Compound; Symmetry; Functional; Formation energy from the elements [eV per atom]
La2ZnO4; C2/m; SevenNet-0 (machine-learned potential); -2.9